First-principles data

Calculations on cyclo[C(CHCH)CCHCHCHCH](ads) + O(ads) → cyclo[C(CHCH)CCCHCHCH](ads) + OH(ads) on Mo(321) with RPBE//rev-vdW-DF2 (remark: not checked against measurements) yield a reaction energy for separately adsorbed reactants and products of -0.39 eV. With r2SCAN+rVV10, we obtain for the reaction Hf(NMe2)4 → Hf(NMe2)3* + NMe2* (Hf(NMe2)4 = tetrakis(dimethylamido)hafnium) at a full inhibitor layer of thiophene (bound by thiophene → C4H4S*; 2.7 per nm²) on clean W(110) (1.48 nm² cell) (remark: not checked against measurements; other bonds change too) a ΔE_rxn (separated reactants → adsorbed products) of -0.80 eV. Calculations on CH₃C(C)OH* → CH₃CC* + OH* on Ru(0001) with rev-vdW-DF2 (remark: not checked against measurements) yield a reaction energy for separately adsorbed reactants and products of -0.44 eV. Calculations on ring cleavage of surface-bound cyclo[C(O)CCHCHCHCCH₂CH₂] to give the open-chain species CCHCHCHCCH₂CH₂CO* on Rh(211) with rev-vdW-DF2 (remark: not checked against measurements) yield a reaction energy for separately adsorbed reactants and products of -0.37 eV. With optB88-vdW//rev-vdW-DF2, we obtain for the reaction BBB* → B2* + B* on Ni/Si-terminated NiSi(111) (remark: not checked against measurements; the surface itself rearranges) a reaction energy for separately adsorbed reactants and products of -0.23 eV. Calculations on CHCCHC* → CCHC* + CH* on Ir(111) with optB88-vdW//rev-vdW-DF2 (remark: not checked against measurements) yield a reaction energy for separately adsorbed reactants and products of -0.01 eV. Calculations on the reaction Al(N(CH3)2)(acac)* → Al(acac)* + N(CH3)2* on Al-terminated θ-CuAl2(001) (acac: acetylacetonate) with RPBE//rev-vdW-DF2 (remark: this method puts whole depositions too far uphill; the surface itself rearranges) yield a reaction energy for separately adsorbed reactants and products of 0.93 eV. With rev-vdW-DF2, we obtain for CH₂C(CH)O* → CHCO* + CH₂* on Cu(111) (remark: not checked against measurements) a reaction energy for separately adsorbed reactants and products of 0.52 eV. With r2SCAN+rVV10//rev-vdW-DF2, we obtain for the reaction MoH2(cyclo[CCHCHCHCH])(Cp)* → MoH2(Cp)* + cyclo[CCHCHCHCH]* on Si-terminated tetragonal MoSi2(112) (remark: this method puts whole depositions too far uphill) a reaction energy for separately adsorbed reactants and products of -0.39 eV. Calculations on the reaction O-H* + Hf(NMe2)4 → O-Hf(NMe2)3* + HNMe2 (first ligand exchange) on 4H-SiC(0001), with one OH on each top Si atom (0.98 nm² cell) with ωB97M-V//r2SCAN+rVV10 (remark: not checked against measurements; on the hexagonally stacked one of this polytype's two terraces; other bonds change too) yield an overall reaction energy, from separated reactants to separated products of -2.59 eV and a reaction energy excluding product desorption (separated reactants to adsorbed products) of -2.14 eV. With r2SCAN+rVV10//rev-vdW-DF2, we obtain for the elementary step *SiCl₂I₂ → *SiCl₂I + *I on the Si/Ti-terminated (131) facet of TiSi₂ (C54 structure, a < b < c) (remark: not checked against measurements; an adsorbate has partly split) a reaction energy for separately adsorbed reactants and products of -1.37 eV. With r2SCAN+rVV10, we obtain for the reaction Mo(MeCp)(CO)2(NO) → Mo(MeCp)(CO)(NO)* + CO* (Mo(MeCp)(CO)2(NO) = dicarbonyl(methylcyclopentadienyl)(nitrosyl)molybdenum) on clean Co(0001) (0.84 nm² cell) (remark: not checked against measurements) a ΔE_rxn (separated reactants → adsorbed products) of -3.53 eV. With rev-vdW-DF2//r2SCAN+rVV10, we obtain for the etch step (*N)3Si(NH2) + HF(g) + H2O(g) → (*N)2SiF(NH2) + *NH + H2O(g) (HF breaking the Si-N back bond, with H2O as the proton's relay) on a-Si₃N₄ (NH₂ areal density = 4.3 nm⁻², NH areal density = 4.3 nm⁻²) (at the Si that starts bonded to N at 1.73, N at 1.73, N at 1.79 and N at 1.79 Å, whose 1.79 Å bond breaks, 1.16 nm² cell) (remark: not checked against measurements; its edge-sharing tetrahedra may be unusually reactive; one patch of a glass that a learned potential made; one site of one small amorphous model; the surface is metastable, as it has a lower form) an energy of the separated products relative to the separated reactants of -0.44 eV and a final-state energy relative to the separated reactants (products still adsorbed) of -0.94 eV. With optB88-vdW//rev-vdW-DF2, we obtain for the surface reaction CH₃NC(CH₃)NC* + O* ⟶ CH₂NC(CH₃)NC* + OH* on the Ni(111) slab (remark: not checked against measurements) a reaction energy for separately adsorbed reactants and products of 0.32 eV. Calculations on the reaction IrCl3* + Si* → IrCl2* + SiCl* on Si-terminated IrSi(011) (axes b < a < c) with RPBE//rev-vdW-DF2 (remark: this method puts whole depositions too far uphill; a bond is so stretched that an adsorbate may be little more than its pieces) yield a reaction energy for separately adsorbed reactants and products of -0.90 eV. With optB88-vdW//rev-vdW-DF2, we obtain for the reaction SiCl2* → SiCl* + Cl* on Si-terminated CoSi2(111) precovered with 16.1 Si per nm² (1.12 nm² cell) (remark: not checked against measurements) a reaction energy for separately adsorbed reactants and products of -0.18 eV. With HSE06-D3(BJ)//r2SCAN+rVV10, we obtain for the reaction O-H* + Ru(chd)(CO)3 → O-Ru(CO)3(chd·H)* (Ru(chd)(CO)3 = tricarbonyl(1,3-cyclohexadiene)ruthenium) at a full inhibitor layer of butylphosphonic acid (bound by BuPO3H2 + OH* → PC4H10O3* + H2O; 0.7 per nm²) on methylated amorphous SiO2 (a model of SiOCH), with 2.8 Si-CH3 and 1.4 OH per nm² (1.45 nm² cell) (remark: not checked against measurements; one patch of a glass that a learned potential made; the slab may have a lower form) a ΔE_rxn (separated reactants → adsorbed products) of 1.78 eV. With r2SCAN+rVV10//rev-vdW-DF2, we obtain for the ligand detachment step Al(N(CH₃)₂)2F(ad) → Al(N(CH₃)₂)F(ad) + N(CH₃)₂(ad) on the Al-terminated gamma-TiAl(110) slab (remark: this method puts whole depositions too far uphill; the slab's lower magnetic state isn't used) a reaction energy for separately adsorbed reactants and products of 0.42 eV. Calculations on the reaction La-O + HF → La-F + H-O of one molecule with one La-O bond in amorphous La2O3 (at one 2.46 Å bond picked as typical, with the attacked La bonded to 7 O, and the leaving O to 4 La at angles of 104°, 106° and 135° to the bond) with PBE0-D3(BJ) on r2SCAN+rVV10 geometries (remark: the same calculation in r2SCAN+rVV10 missed its lab check on reaction energies; a learned potential made the glass; other bonds change too; the search is unsure in glasses with a metal; the molecule falls apart with no barrier) yield a ΔrE relative to the infinitely separated molecule and glass, negative if exoergic of -1.54 eV. Calculations on the reaction Mo((CH3)3CNH)(NH3)* → Mo((CH3)3CN)(NH3)* + H* on Mo/N-terminated β-Mo2N(001) with rev-vdW-DF2 (remark: this method puts whole depositions too far uphill) yield a reaction energy for separately adsorbed reactants and products of -0.22 eV. Calculations on the reaction Si-N + NH3 → Si-NH2 + H-N of one molecule with one Si-N bond in a-SiCN:H (39 at.% H, Si₃₆N₂₂C₂₈H₅₄) (at one 1.79 Å bond picked for a low product, with the attacked Si bonded to 4 N, and the leaving N to 3 Si at angles of 112° and 127° to the bond) with r2SCAN on r2SCAN+rVV10 geometries (remark: the same calculation in r2SCAN+rVV10 missed its lab check on reaction energies; the glass is a bond-switching model) yield a ΔrE relative to the infinitely separated molecule and glass, negative if exoergic of -0.98 eV. With HSE06-D3(BJ)//r2SCAN+rVV10, we obtain for the reaction butanal → C4H7O* + H* (by C-H scission) on OH-covered Cu₂O(100) (5.6 bridging OH per nm²), a model for native Cu oxide (1.43 nm² cell) (remark: not checked against measurements) an energy of the adsorbed products relative to the separated reactants, with surface annealing of -0.17 eV. Calculations on the etch step (*Si)2(*SiH)GeH + H2O2(g) → (*Si)2GeH(OH) + *SiH(OH) (H2O2 breaking the Ge-Si dimer bond) on Si0.5Ge0.5(100)-(2×1), with one H on each dimer atom (at a site where one Ge atom starts bonded to H at 1.54, Si at 2.40, Si at 2.41, Si at 2.44 Å, 1.22 nm² cell) with RPBE//r2SCAN+rVV10 (remark: not checked against measurements; one random arrangement of the alloy) yield a reaction energy from the separated reactants to the product of -3.79 eV. With optB88-vdW//rev-vdW-DF2, we obtain for surface decomposition of CH₃N(CH₂)CH₃* to CH₃N(CH)CH₃* + H* on the Al termination of Al₃Ti(110) (remark: not checked against measurements) a reaction energy for separately adsorbed reactants and products of 0.65 eV. With r2SCAN+rVV10//rev-vdW-DF2, we obtain for AlBr₂* → AlBr* + Br* on Al/Sc-terminated Al₃Sc(111) (remark: this method puts whole depositions too far uphill) a reaction energy for separately adsorbed reactants and products of -0.23 eV. Calculations on AlH(CH₂CHCH₂)* → Al(CH₂CHCH₂)* + H* on Al/Ni-terminated NiAl(110) with optB88-vdW//rev-vdW-DF2 (remark: this method puts whole depositions too far uphill) yield a reaction energy for separately adsorbed reactants and products of -0.08 eV. Calculations on SiF₂* → SiF* + F* on Si/Ti-terminated Ti₅Si₃(0001) with RPBE//rev-vdW-DF2 (remark: not checked against measurements; the program warned about an electronic state; its magnetic state may differ from rev-vdW-DF2's) yield a reaction energy for separately adsorbed reactants and products of -0.60 eV. Calculations on the reaction [C4H9S]* + Hf(NMe2)4 → NMe2* + [C4H9S]Hf(NMe2)3 (Hf(NMe2)4 = tetrakis(dimethylamido)hafnium) at a full inhibitor layer of butanethiol (bound by BuSH + OH* → C4H9S* + H2O; 3.3 per nm²), less one molecule per cell, on a-HfO₂ (6.7 OH/nm²) (1.19 nm² cell) with rev-vdW-DF2//r2SCAN+rVV10 (remark: not checked against measurements; in the adsorbed product the ligand only bridges to the surface; one patch of a glass that a learned potential made) yield a ΔE_rxn (separated reactants → adsorbed products) of -0.87 eV. With r2SCAN+rVV10//rev-vdW-DF2, we obtain for Cl atom transfer from adsorbed WO₂Cl to the Si-terminated (112) surface of tetragonal WSi₂, leaving WO₂* (remark: this method puts whole depositions too far uphill; the surface itself rearranges) a reaction energy for separately adsorbed reactants and products of -0.09 eV. With optB88-vdW//rev-vdW-DF2, we obtain for SiCl₂OC(CH₃)(CHC(CH₃)(O))* → SiClOC(CH₃)(CHC(CH₃)(O))* + Cl* on Co/Si-terminated CoSi(100) (remark: not checked against measurements) a reaction energy for separately adsorbed reactants and products of 0.38 eV. Calculations on the reaction SiH2N(CH3)2* → N(CH3)2* + SiH2* on Si-terminated MnP-type RhSi(011) (axes b < a < c) with r2SCAN+rVV10//rev-vdW-DF2 (remark: not checked against measurements) yield a reaction energy for separately adsorbed reactants and products of 0.66 eV. With r2SCAN+rVV10//rev-vdW-DF2, we obtain for the reaction SiF2N(CH3)2* → SiFN(CH3)2* + F* on Ru/Si-terminated CsCl-type RuSi(110) (remark: not checked against measurements) a reaction energy for separately adsorbed reactants and products of 0.97 eV.